First-principles data

Ag2WBr6 [R-3] (+1.5% biaxial strain in the (0001) plane, other dimensions held) was studied in r2SCAN+rVV10, where its average distance from each atom to its closest neighbor equals 2.586 Å, its min. Br–1NN distance equals 2.525 Å and its maximum first-shell Br–neighbour separation r$_{max}$ equals 2.981 Å.
Within hybrid DFT (HSE06), orthorhombic LaYbSe$_{2}$S [Cmc2$_{1}$] (+2.25% uniaxial deformation along [010], cell otherwise fixed) is found to have an average distance from each atom to its closest neighbor of 2.798 Å, a min. Se–1NN distance of 2.753 Å and a maximum first-shell Se–neighbour separation r$_{max}$ of 2.966 Å.
Al6PAs5 [R3] (on the lattice of Ga6PAs5) was studied in hybrid DFT (HSE06), where its average distance from each atom to its closest neighbor equals 2.420 Å and its mean distance between the aluminum site and the 4 closest atoms equals 2.442 Å.
Within DFT (r2SCAN), monoclinic SnSO$_{3}$ [P2$_{1}$/m] (in the PbSO$_{3}$ lattice) is found to have an average distance from each atom to its closest neighbor of 1.683 Å and a mean distance between the tin site and the 9 closest atoms of 2.785 Å.
Within DFT (r2SCAN), hcp Ni (+0.75% [0001]/[1$\bar{1}$00] shear strain) is found to have an average distance from each atom to its closest neighbor of 2.446 Å, a min. Ni–1NN distance of 2.446 Å and a maximum first-shell Ni–neighbour separation r$_{max}$ of 2.488 Å.
Within DFT-PBEsol, tetragonal EuZnSbF [P4/nmm] (+1.5% [001]/[100] shear strain) is found to have an average distance from each atom to its closest neighbor of 2.600 Å, a min. Sb–1NN distance of 2.701 Å and a maximum first-shell Sb–neighbour separation r$_{max}$ of 2.720 Å.
Within DFT (r2SCAN), cubic chromium gallium germanide (Cr$_{6}$GaGe) [Pm$\bar{3}$] ((001) biaxial strain, ε$_{∥}$ = +2.4%, ε$_{⊥}$ = 0) is found to have an average distance from each atom to its closest neighbor of 2.348 Å, a min. Ge–1NN distance of 2.558 Å and a maximum first-shell Ge–neighbour separation r$_{max}$ of 2.589 Å.
Within DFT (r2SCAN), a two-dimensional crystal of Hf$_{4}$Se$_{3}$Te$_{5}$ (under an in-plane biaxial strain of -0.75%) is found to have an average distance from each atom to its closest neighbor of 2.751 Å, a vertical distance between the top and bottom atoms of 3.670 Å, a min. Se–1NN distance of 2.656 Å and a maximum first-shell Se–neighbour separation r$_{max}$ of 2.668 Å.
trigonal Ni-Co-Cu-In compound Ni$_{2}$CoCuIn$_{2}$ [P3m1] (in the Ni$_{2}$AgCuIn$_{2}$ lattice) was studied in DFT-PBEsol, where its average distance from each atom to its closest neighbor equals 2.636 Å and its mean distance between the cobalt site and the 14 closest atoms equals 2.846 Å.
Within hybrid DFT (HSE06), ZnInAsSe [R3m] (+4.5% biaxial strain in the (0001) plane, other dimensions held) is found to have an average distance from each atom to its closest neighbor of 2.569 Å, a min. As–1NN distance of 2.475 Å and a maximum first-shell As–neighbour separation r$_{max}$ of 2.667 Å.
orthorhombic iron lead germanide (FePbGe) [Ima2] (in the FeSnPb lattice) was studied in DFT-PBEsol, where its average distance from each atom to its closest neighbor equals 2.721 Å and its mean distance between the germanium site and the 15 closest atoms equals 3.217 Å.
CoPt6Sn [P4/mmm] (+2% biaxial strain in the (001) plane, other dimensions held) was studied in DFT-PBEsol, where its average distance from each atom to its closest neighbor equals 2.754 Å, its min. Co–1NN distance equals 2.731 Å and its maximum first-shell Co–neighbour separation r$_{max}$ equals 2.825 Å.
Cu2Te2Se [C2/m] (on the lattice of Ag2Te2Se) was studied in DFT (r2SCAN), where its average distance from each atom to its closest neighbor equals 2.777 Å and its mean distance between the copper site and the 6 closest atoms equals 2.817 Å.
tetragonal TlAlPAs [I4$_{1}$md] (in the ScAlPAs lattice) was studied in DFT (r2SCAN), where its average distance from each atom to its closest neighbor equals 2.455 Å and its mean distance between the thallium site and the 6 closest atoms equals 2.725 Å.
Within DFT (r2SCAN), Cr2GaC MAX phase [P63/mmc] (-3% biaxial strain in the (0001) plane, other dimensions held) is found to have an average distance from each atom to its closest neighbor of 2.092 Å, a min. C–1NN distance of 1.933 Å and a maximum first-shell C–neighbour separation r$_{max}$ of 1.933 Å.
Within DFT (r2SCAN), a two-dimensional crystal of tungsten sulfide (WS$_{2}$) (under an in-plane biaxial strain of +1%) is found to have an average distance from each atom to its closest neighbor of 2.417 Å, a vertical distance between the top and bottom atoms of 3.098 Å, a min. S–1NN distance of 2.417 Å and a maximum first-shell S–neighbour separation r$_{max}$ of 2.417 Å.
Within DFT-PBEsol, CuMn2Se4 [Fd-3m] (spins up-up-down-down) is found to have an average distance from each atom to its closest neighbor of 2.366 Å.
monoclinic Ag$_{2}$FeSiS$_{4}$ [Pc] (up-down-up-down spin configuration) was studied in DFT-PBEsol, where its average distance from each atom to its closest neighbor equals 2.244 Å.
Within DFT (r2SCAN), CoAl2Ge2 [C2/m] (on the lattice of CoAl2Si2) is found to have an average distance from each atom to its closest neighbor of 2.339 Å and an average Ge-site bond length (first coordination sphere) of 2.635 Å.
Within DFT (r2SCAN), orthorhombic cadmium strontium rhodium oxide (CdSr$_{2}$RhO$_{5}$) [Immm] ((001) biaxial strain, ε$_{∥}$ = -2.25%, ε$_{⊥}$ = 0) is found to have an average distance from each atom to its closest neighbor of 2.137 Å, a min. Cd–1NN distance of 2.709 Å and a maximum first-shell Cd–neighbour separation r$_{max}$ of 2.895 Å.
Within DFT (r2SCAN), tetragonal lead mercury sulfide (PbHg$_{4}$S$_{5}$) [I4/mmm] (in the PbCd$_{4}$S$_{5}$ lattice) is found to have an average distance from each atom to its closest neighbor of 2.710 Å and a mean distance between the mercury site and the 6 closest atoms of 2.779 Å.
trigonal Ga$_{5}$Al$_{3}$Se$_{7}$S [P3m1] (+1.5% [11$\bar{2}$0]/[0001] shear strain) was studied in r2SCAN+D3(BJ), where its average distance from each atom to its closest neighbor equals 2.434 Å, its min. Ga–1NN distance equals 2.373 Å and its maximum first-shell Ga–neighbour separation r$_{max}$ equals 2.481 Å.
ZrCo6Si6 [P6/mmm] (+1.12% shear strain between [1-100] and [0001]) was studied in DFT (r2SCAN), where its average distance from each atom to its closest neighbor equals 2.342 Å, its min. Zr–1NN distance equals 2.572 Å and its maximum first-shell Zr–neighbour separation r$_{max}$ equals 3.087 Å.
Within hybrid DFT (HSE06), Cd3S2Te [Cm] (+4.5% biaxial strain in the (001) plane, other dimensions held) is found to have an average distance from each atom to its closest neighbor of 2.659 Å, a min. S–1NN distance of 2.591 Å and a maximum first-shell S–neighbour separation r$_{max}$ of 2.753 Å.
CaTi2O4-type MgAl$_{2}$O$_{4}$ ((001) biaxial strain, ε$_{∥}$ = +3.6%, ε$_{⊥}$ = 0) was studied in DFT (r2SCAN), where its average distance from each atom to its closest neighbor equals 1.931 Å, its min. Al–1NN distance equals 1.855 Å and its maximum first-shell Al–neighbour separation r$_{max}$ equals 2.048 Å.
Hg3Zn3SSe5 [P3m1] (on the lattice of Hg3Cd3SSe5) was studied in DFT-PBEsol, where its average distance from each atom to its closest neighbor equals 2.587 Å and its mean distance between the zinc site and the 4 closest atoms equals 2.583 Å.
Within DFT (r2SCAN), orthorhombic tungsten aluminum oxide (WAlO$_{4}$) [Cmmm] ((001) biaxial strain, ε$_{∥}$ = +1.5%, ε$_{⊥}$ = 0) is found to have an average distance from each atom to its closest neighbor of 1.921 Å, a min. W–1NN distance of 1.927 Å and a maximum first-shell W–neighbour separation r$_{max}$ of 2.014 Å.
triclinic Ag$_{2}$C$_{3}$S$_{3}$ [P$\bar{1}$] (in the Cu$_{2}$C$_{3}$S$_{3}$ lattice) was studied in DFT-PBEsol, where its average distance from each atom to its closest neighbor equals 1.764 Å and its average Ag-site bond length (first coordination sphere) equals 2.400 Å.
Within hybrid DFT (HSE06), tetragonal Hg$_{2}$MgSTe$_{2}$ [I$\bar{4}$m2] ((110) biaxial strain, ε$_{∥}$ = +1%, ε$_{⊥}$ = 0) is found to have an average distance from each atom to its closest neighbor of 2.719 Å, a min. S–1NN distance of 2.643 Å and a maximum first-shell S–neighbour separation r$_{max}$ of 2.643 Å.
rhombohedral Ta-V-W compound Ta$_{2}$V$_{3}$W [R$\bar{3}$m] ((11$\bar{2}$0) biaxial strain, ε$_{∥}$ = +2%, ε$_{⊥}$ = 0) was studied in DFT (r2SCAN), where its average distance from each atom to its closest neighbor equals 2.703 Å, its min. Ta–1NN distance equals 2.993 Å and its maximum first-shell Ta–neighbour separation r$_{max}$ equals 3.180 Å.
Within DFT (r2SCAN), orthorhombic strontium tin titanium oxide (SrSn$_{3}$Ti$_{4}$O$_{12}$) [Amm2] (-1.5% uniaxial deformation along [010], cell otherwise fixed) is found to have an average distance from each atom to its closest neighbor of 1.954 Å, a min. Sn–1NN distance of 2.259 Å and a maximum first-shell Sn–neighbour separation r$_{max}$ of 2.364 Å.
Within DFT-PBEsol, hexagonal Na$_{3}$Ca$_{3}$Sb$_{2}$Bi [P$\bar{6}$2m] (in the Na$_{3}$Sr$_{3}$Sb$_{2}$Bi lattice) is found to have an average distance from each atom to its closest neighbor of 3.249 Å and a mean distance between the calcium site and the 15 closest atoms of 3.808 Å.